First-principles data

CsMnSn3O8 (cesium manganese tin oxide) in Pc, no. 7 by DFT (r2SCAN) -> magnetic moment 0.31 μB per atom
TiVMn2B2 in Fmm2, +1.5% shear strain between [010] and [100] by DFT (PBEsol) -> magnetic moment 0.10 μB per atom
AlVTe4 (aluminum vanadium telluride) in P-6m2, no. 187, in the unit cell of GaVTe4 by DFT (LDA) -> magnetic moment 0.13 μB per atom
Na3CoF6 in P21/c by PBE+U -> magnetic moment 0.40 μB per atom